Simulation summary

Within r2SCAN, the Al2O3 (110) surface in Pna2_1, #33 (terminated by AlO (out of Al5O8) over Al4O7 (out of Al5O8) and Al6O8) is found to have an offset of occupied surface levels above the VB edge of 0.37 eV, an onset of empty surface states below the bulk CB edge of 1.43 eV and an isotropic surface stress f (tensile positive) of 0.6 N/m.

Within r2SCAN, the AlBaLaO4 (010) surface in P2_12_12_1, #19 (terminated by half a plane of La2O2 over BaO, pattern: 1 of 2 that end so) is found to have an offset of occupied surface levels above the VB edge of 0.10 eV, an onset of empty surface states below the bulk CB edge of 1.62 eV and an isotropic surface stress f (tensile positive) of -0.2 N/m.

the rhombohedral GaLaO3 (10-14) surface in R-3c, #167 (terminated by O over LaGaO) was studied in r2SCAN, where its offset of occupied surface levels above the VB edge equals 0.26 eV, its onset of empty surface states below the bulk CB edge equals 0.81 eV and its isotropic surface stress f (tensile positive) equals 1.7 N/m.

the BaCa2Ge3O9 (010) surface in P-1, #2 (terminated by O over O, Ba, Ge and O) was studied in r2SCAN, where its offset of occupied surface levels above the VB edge equals 0.52 eV and its isotropic surface stress f (tensile positive) equals 1.1 N/m.

Within r2SCAN, the (001) surface of LaSb3O9 in Cmcm (ending in half a plane of LaO over O) is found to have an offset of occupied surface levels above the VB edge of 0.25 eV, an onset of empty surface states below the bulk CB edge of 0.22 eV and an isotropic surface stress f (tensile positive) of -0.1 N/m.

Within r2SCAN, the As4BeCdSi2 (100) surface in I-4, #82 (terminated by 2 As over BeCdSi2) is found to have an offset of occupied surface levels above the VB edge of 0.12 eV and an isotropic surface stress f (tensile positive) of 1.3 N/m.

Within r2SCAN, the melilite-type Ba2Ge2O7Zn (101) surface (terminated by O (out of GeO) over Ba, 2 O, Ge (out of GeO) and ZnO) is found to have an offset of occupied surface levels above the VB edge of 0.21 eV and an isotropic surface stress f (tensile positive) of 0.1 N/m.

Within r2SCAN, the B2MgO6Sr2 (20-1) surface in C2/m, #12 (terminated by BO over Sr) is found to have an offset of occupied surface levels above the VB edge of 0.70 eV, an onset of empty surface states below the bulk CB edge of 0.24 eV and an isotropic surface stress f (tensile positive) of 2.0 N/m.